Crystal & Symmetry & Functional & Theoretical band-gap energy [eV] \\
\hline
rhombohedral PbHgF4 & R-3m & HSE06 & 3.4 \\
monoclinic Bi(NH3)2I3 & C2/m & HSE06+D3 & 1.1 \\
3R-MoS2 & R3m & HSE06+D3 & 1.2 \\
tetragonal Cs2CdO2 & I4/mmm & HSE06 & 3.0 \\
tetragonal NaLaS2 & I41/amd & DD-r2SCANH with spin-orbit coupling & 3.9 \\
tetragonal LiCu2VS4 & P-42m & HSE06 & 1.9 \\
CaSnS2 & Pm & HSE06 & 0.0 \\
rhombohedral Zn7Sb2 & R-3m & r2SCAN+rVV10 & 0.0 \\
tetragonal CsSbO2 & P-4 & HSE06 & 3.8 \\
KNaNb2N4 & I-4 & HSE06 & 3.4 \\
Cs3NbO4 & I-42m & r2SCAN & 4.0 \\
orthorhombic PaPS & Pca21 & r2SCAN & 0.6 \\
Li3Cu3Nb2S8 & I213 & HSE06 & 3.0 \\
monoclinic Cs2BrCl5 & P21/m & HSE06 & 3.8 \\
orthorhombic CsGeBrCl2 & Pna21 & HSE06 & 4.0 \\
Cr3Pt & Pm-3n & r2SCAN & 0.0 \\
SrGaSbO & P63mc & r2SCAN & 1.4 \\
HP3-SiS2 & - & DD-r2SCANH & 4.8 \\
monoclinic Na2CaHfO4 & Cm & HSE06 & 5.6 \\
monoclinic Ca5Si2N6 & C2/m & DD-r2SCANH & 4.2 \\
TiMoSn & Cmcm & r2SCAN & 0.0 \\
monoclinic Mg2VN3 & Cc & DD-r2SCANH & 2.9 \\
Mg3Ga2As4 & C2 & G0W0 with spin-orbit coupling & 1.8 \\
KAsO2 & Pbcm & HSE06 & 5.1 \\